DFT results

NbTaCu2O6 (R-3), SL with (m, n) = (1, 1) by MACE-MPA-0 (machine-learned potential) => elastic Debye temperature 445.6 K